Calculated properties

Q: What does r2SCAN give for SrMg2O3 in P-3m1, No. 164?
A: The theoretical band gap is 3.74 eV.

Q: What does TM give for Al2MgB6 in P6/mmm, No. 191?
A: The theoretical band gap is 0.00 eV.